Computed values

With r2SCAN+rVV10, we obtain for Po1 Pt2 Se3 (space group C2/m, monoclinic) a field gradient Vzz (Po) of -11.1 ×10²¹ V/m² and a field gradient's asymmetry (Po) of 0.67.

With hybrid DFT (HSE06), we obtain for Sr2BiSnO6 (space group P21/c) a calculated band gap with spin-orbit coupling of 0.00 eV.

With hybrid DFT (HSE06), we obtain for LaAuOS (space group Cmme) a calculated least direct gap of 1.73 eV, a calculated band gap with spin-orbit coupling of 1.46 eV and a calculated least direct gap with spin-orbit coupling of 1.59 eV.

Calculations on Ce1 K2 Mn1 O4 (space group P2/m, monoclinic) with r2SCAN+U shifted to the HSE06 gap yield a refractive index at long wavelengths of 1.91, an electronic permittivity of 3.64, a refractive index at 589 nm of 1.96, a birefringence at long wavelengths of 0.183, a birefringence at 589 nm of 0.223 and a Abbe number of 18.

Calculations on Cu3 Sb4 Y3 (space group I-43d, cubic) with r2SCAN+SOC yield a valence spin splitting of 0.00 meV and a conduction spin splitting of 0.00 meV.

Calculations on Pb4 Po1 S4 Sn1 (space group R3m, rhombohedral) with hybrid DFT (HSE06) yield a calculated band gap of 0.54 eV.

With r2SCAN+rVV10 shifted to the HSE06 gap, we obtain for RbSnP (space group P63mc) a calculated onset above band gap of 0.24 eV, an onset of direct absorption at 10 per μm of 2.45 eV, a direct absorption at 589 nm of 4.3 per μm and an efficiency of an ideal solar cell 0.5 μm thick by direct absorption of 26.0 %.

Calculations on Cr2 Na3 Te6 Zr1 (space group C2/m, monoclinic) with r2SCAN+rVV10 yield a field gradient Vzz (Cr) of -0.25 ×10²¹ V/m², a field gradient's asymmetry (Cr) of 0.96, a quadrupole coupling size (Cr) of 0.900 MHz, a highest NQR line (Cr) of 0.514 MHz, a field gradient Vzz (Zr) of 0.45 ×10²¹ V/m² and a field gradient's asymmetry (Zr) of 0.17.